Computed values

GGA-PBEsol run on hydroxylated α-cristobalite SiO2(101) (single silanols, 4.9 OH/nm²), band of the O-H stretch of hydrogen-bonded OH bonded to Al and Si (one mode per cell) at the reacting site after the step O-SiMe3* + AlCl3 → O-AlCl2* + SiMe3Cl (earlier: SiMe3(NMe2) binds at O-H and loses NMe2 as HNMe2), cell covering 1.6 square nanometres (remark: the product may have lower forms) finished: mean length of the bonds involved in the stretch = 1.029 Å
rev-vdW-DF2 run on clean Mo(110) surface, band of the symmetric C-H stretch of CH3 bonded to C (2 modes per cell) at the reacting site after the step Ru(dmbd)(CO)3 → Ru(dmbd)(CO)2* + CO* (dmbd = 2,3-dimethylbutadiene), cell covering 1.1 square nanometres (remark: the product may have lower forms) finished: mean length of the bonds involved in the stretch = 1.104 Å
r2SCAN+rVV10 run on clean Rh(111) surface, band of the Co-C stretch of C bonded to Co, O and three Rh (mixed with the symmetric Rh-C stretch of C bonded to Co, O and three Rh; the higher in wavenumber of 2 such; one mode per cell) at the reacting site after the step CoCp(CO)2 → Co(C5H5)(CO)* + CO*, cell covering 1.0 square nanometres (remark: the product may have lower forms) finished: mean length of the bonds involved in the stretch = 1.824 Å, longitudinal Cartesian force constant between the bonded atoms = 8.3 eV/Å², contrib. of named motion to band = 34 %
r2SCAN+rVV10 run on amorphous InGaZnO4 with 6.9 OH/nm², band of the symmetric Si-O stretch of O bonded to Ga and Si (mixed with the Ga-O stretch of O bonded to Ga and Si; one mode per cell) at the reacting site after the step O-H* + O-Si(SiCl3)Cl2* → (O)2Si(SiCl3)Cl* + HCl (earlier: Si2Cl6 binds at O-H and loses Cl as HCl; SiCl3 = trichlorosilyl), cell covering 1.2 square nanometres (remark: one small patch, and a learned potential made the glass; the product may have lower forms) finished: mean length of the bonds involved in the stretch = 1.607 Å, longitudinal Cartesian force constant between the bonded atoms = 30.0 eV/Å², contrib. of named motion to band = 75 %
GGA-PBEsol run on germanium (100)-(2×1) surface with one SH group and one hydrogen atom per dimer and the groups lined up on one side of the row, band of the S-H stretch of SH bonded to Ge (one mode per cell), cell covering 1.3 square nanometres finished: mean length of the bonds involved in the stretch = 1.358 Å
r2SCAN+rVV10 run on AlN(10-10), with one OH on each top Al and one H on each top N, band of the symmetric Si-C stretch of CH3 bonded to Si (one mode per cell) at the reacting site after the step O-H* + SiMe3(NMe2) → O-SiMe3* + HNMe2, 0.9 nm² cell (remark: the product may have lower forms) finished: mean length of the bonds involved in the stretch = 1.869 Å, longitudinal Cartesian force constant between the bonded atoms = 14.6 eV/Å², contrib. of named motion to band = 58 %
rev-vdW-DF2 run on bare Si(111)-2×2 with adatoms, band of the Si-Ge stretch of GeH3 bonded to Si (mixed with the motion of the slab's own bonds; 2 modes per cell) at the reacting site after the step Ge2H6(g) → GeH3* + GeH3* (at an adatom and the nearest rest atom (bare Si and bare Si)), cell covering 1.5 square nanometres (remark: the product may have lower forms) finished: mean length of the bonds involved in the stretch = 2.398 Å
rev-vdW-DF2 run on β-Si3N4(0001) with 6.0 NH2 and 6.0 NH per nm², band of the symmetric N-H stretch of NH2 bonded to Hf (the higher in wavenumber of 2 such; one mode per cell) at the reacting site after the step N-H* + N-Hf(NH2)3* → (N)2Hf(NH2)2* + NH3 (earlier: HfCl4 binds at N-H and loses Cl as HCl, then NH3 replaces the grafted group's Cl with NH2, releasing HCl (three times)), 1.5 nm² cell (remark: the product may have lower forms) finished: mean length of the bonds involved in the stretch = 1.021 Å
r2SCAN+rVV10 run on Ru(0001)-(2×2)-O (hcp hollow, 1/4 ML), band of the antisymmetric Pt-C stretch of CH3 bonded to Pt (one mode per cell) at the reacting site after the step Pt(MeCp)Me3 → Pt(MeCp)Me2* + Me*, cell covering 1.0 square nanometres (remark: the product may have lower forms) finished: mean length of the bonds involved in the stretch = 2.081 Å, longitudinal Cartesian force constant between the bonded atoms = 8.6 eV/Å²
GGA-PBEsol run on hydroxylated α-Al2O3(0001) surface with 15.3 bridging OH groups per nm², band of the O-H stretch of hydrogen-bonded OH bonded to two Al (the 2nd highest in wavenumber of 4 such; one mode per cell) at the reacting site after the step O-H* + (O)2HfCl2* → (O)3HfCl* + HCl (earlier: HfCl4 binds at O-H and loses Cl as HCl, then the grafted group loses Cl as HCl to another O-H), cell covering 1.4 square nanometres (remark: the product may have lower forms) finished: mean length of the bonds involved in the stretch = 0.978 Å
GGA-PBEsol run on amorphous HfO2 with 6.7 OH/nm², band of the O-H stretch of weakly hydrogen-bonded OH bonded to two Hf (the lower in wavenumber of 2 such; one mode per cell) at the reacting site before the step O-HfCl3* + H2O → O-HfCl2(OH)* + HCl (earlier: HfCl4 binds at O-H and loses Cl as HCl), cell covering 1.2 square nanometres (remark: one small patch, and a learned potential made the glass) finished: mean length of the bonds involved in the stretch = 0.984 Å
GGA-PBEsol run on Si0.5Ge0.5(100) with each dimer bearing OH at its Si end and H at its Ge end, on alternating sides from dimer to dimer along the row, band of the Ge-H stretch of GeH bonded to three Si (one mode per cell) at the reacting site after the step O-H* + HfCl4 → O-HfCl3* + HCl, cell covering 1.2 square nanometres (remark: one random arrangement of the alloy; the product may have lower forms) finished: mean length of the bonds involved in the stretch = 1.543 Å
GGA-PBEsol run on clean Ir(111) surface, band of the C-C stretch of CH2 bonded to C and Ir (one mode per cell) at the reacting site after the step Ru(EtCp)2 → C14H17Ru* + H* (Ru(EtCp)2 dissociates at a C-H bond of an ethyl's CH3), cell covering 1.0 square nanometres (remark: the product may have lower forms) finished: mean length of the bonds involved in the stretch = 1.524 Å